Compound, Symmetry, Case, Functional, Result
Ti4NiAg, P4/mmm, -, OFR2, DOS within ~0.2 eV of EF 0.699 states/eV per atom
Ti3CoBi, P21/m, -, r2SCAN meta-GGA, DOS within ~0.2 eV of EF 0.876 states/eV per atom
monoclinic In4CuCo2, C2/m, lattice fixed to that of Co2CuAl4, HSE12s, DOS within ~0.2 eV of EF 0.198 states/eV per atom; electron spin polarization in an energy window around EF -9.13 %; maximum spin magnetic moment on a single atom 1.690 μB
Heusler SnCuNi2, -, +2% uniaxial strain parallel to [110], HSE03, DOS within ~0.2 eV of EF 0.400 states/eV per atom; mean Fermi velocity ⟨vF⟩ 8.389 10⁵ m/s; strain energy 1.220 meV/atom; tension-positive uniaxial stress 1.196 GPa